First-principles data

According to r2SCAN+rVV10, the band of the antisymmetric Si-C stretch of CH3 bonded to Si (mixed with the rock of CH3 bonded to Si; one mode per cell) at the reacting site after the step O-H* + SiMe3(NMe2) → O-SiMe3* + HNMe2 on α-quartz SiO2(10-10) with 7.6 vicinal silanols per nm² (1.3 nm² cell) (remark: such values missed their lab check in r2SCAN+rVV10; the product may have lower forms; less sure, as it couples to atoms that were held) has a harmonic wavenumber of 694 cm-1 and a harmonic wavenumber with D in place of H of 556 cm-1.